Simulation summary

amorphous indium zinc oxide with an atomic In:Zn ratio of 1:5, O atom (neighbours Zn at 1.96 Å (which has 4 O), Zn at 1.96 Å (4 O), Zn at 2.00 Å (4 O), Zn at 2.08 Å (5 O)), melt-quench model no. 5, without defects, 1 eV smearing, energy calibration from the experimental ZnO peak position by LAK with a full core hole on r2SCAN geometries (remark: such values missed their lab check; a learned potential made the glass) → onset of the O K-edge absorption (where the cross-section reaches 0.25 Mb) 532.11 eV, centroid of the O K-edge absorption (over 528 to 548 eV) 538.42 eV, peak energy of the O K-edge absorption (1st of 2 peaks) 535.2 eV, peak energy of the O K-edge absorption (2nd of 2 peaks) 543.2 eV
amorphous gallium zinc oxide with an atomic Ga:Zn ratio of 5:1, O atom (neighbours Ga at 1.84 Å (which has 4 O), Ga at 1.88 Å (5 O), Ga at 1.94 Å (4 O)), melt-quench model no. 1, without defects, 1 eV smearing, energy calibration from the experimental ZnO peak position by r2SCAN with a full core hole (remark: such values missed their lab check; a learned potential made the glass) → onset of the O K-edge absorption (where the cross-section reaches 0.25 Mb) 533.02 eV, centroid of the O K-edge absorption (over 528 to 548 eV) 538.90 eV, peak energy of the O K-edge absorption (1st of 3 peaks) 534.6 eV, peak energy of the O K-edge absorption (2nd of 3 peaks) 536.4 eV, peak energy of the O K-edge absorption (3rd of 3 peaks) 539.3 eV